Calculated properties

a-InGaZnO4 (low density, 5.53 g/cc), O atom (bonded to 1 In, 1 Ga and 1 Zn; to 1 In, 1 Ga and 2 Zn without the defect; 2.74 Å from the defect) at an O vacancy holding one H (charge +1; as H on metal; the missing O was bonded to 3 In and 1 Zn; nearest metals In at 1.8 Å, In at 2.5 Å, In at 2.8 Å, In at 2.9 Å and Zn at 3.0 Å) by HSE06 on r²SCAN geometries (remark: such values missed their lab check; a learned potential made the glass; the sign means little, as η is near 1) -> nuclear quadrupole coupling constant C_Q of ¹⁷O 4.46 MHz